Computed values

DFT-PBEsol gives ordered Sn0.2Ge0.2Si0.6 (R3m, #160) (remark: doubtful: it relaxed to a cell whose proportions differ from the given one's by over 8%) a density of states within about 0.4 eV of the Fermi energy of 0.070 states/eV per atom.
WC predicts that Mg substituting for In in Zr2InC (P63/mmc) (under -3% of biaxial strain in the (0001) plane (on the ordered crystal's own axes), 12.5% Mg) has a density of states within about 0.4 eV of the Fermi energy of 0.463 states/eV per atom.
DFT-PBE gives CuAl2SiN4 (P-6m2, #187) a density of states within about 0.4 eV of the Fermi energy of 0.174 states/eV per atom.
DFT-PBEsol predicts that MnFe2Co3P3 (Amm2, #38) (remark: doubtful: the average over energy may be far from the value at the Fermi level itself, and can even change the other way) has a density of states within about 0.4 eV of the Fermi energy of 0.638 states/eV per atom and a DOS spin polarization near EF of -41.52 %.
DFT (LDA) predicts that ScCuSi (P-62m, #189) has a density of states within about 0.4 eV of the Fermi energy of 0.253 states/eV per atom.
WC gives WTaS2Se2 (P3m1, #156) a density of states within about 0.4 eV of the Fermi energy of 0.351 states/eV per atom.
DFT (LDA) predicts that ZrNbO4 (P-4m2, #115) (remark: doubtful) has a density of states within about 0.4 eV of the Fermi energy of 0.504 states/eV per atom.
DFT (LDA) gives neutral antisite selenium on the molybdenum sublattice (Se_{Mo}) (site 2 of 2) in TaMo3Se8 (P-6m2, #187) (36-atom supercell) a density of states within about 0.4 eV of the Fermi energy of 0.311 states/eV per atom.
DFT-PBE predicts that In4PNAs2 (Pm, #6) has a density of states within about 0.4 eV of the Fermi energy of 0.142 states/eV per atom.
DFT-PBEsol gives AuAg3In (R3m, #160) ((0001) biaxial strain, ε∥ = +1.5%) a density of states within about 0.4 eV of the Fermi energy of 0.316 states/eV per atom.
DFT (r2SCAN) gives Ag substituting for Ti (6-fold site) in ZrTiCu2 (Cm) (16.7% Ag) a density of states within about 0.4 eV of the Fermi energy of 0.898 states/eV per atom.
DFT-PBE gives an indium-for-chromium substitution (In_{Cr}) in Mo3CrN4 (P-3m1, #164) (1 of 4 replaced) a density of states within about 0.4 eV of the Fermi energy of 0.498 states/eV per atom and a DOS spin polarization near EF of 7.94 %.